DFT results

At the r2SCAN level, an O atom (bonded to 3 In and 1 Zn at 2.09 to 2.20 Å) in In-Zn-O in the amorphous phase (In:Zn at. ratio 2:1) (defect-free, quenched sample 3) (remark: such values missed their lab check; a learned potential made the glass) shows a ¹⁷O QCC (C_Q) of 3.36 MHz and an EFG asymmetry parameter η of 0.40.
According to r2SCAN+rVV10, a CuInP$_2$S$_6$-type monolayer of CuYP$_2$Se$_6$ (relaxed from a polar start, dipole pointing up) (remark: not checked against measurements; another form is lower than the polar one) has a distance between the top and bottom atomic planes of 3.54 Å, a P_2D (out of plane, positive upward) of 3.35 pC/m and an electrostatic potential jump across the slab, top minus bottom vacuum of 0.378 V.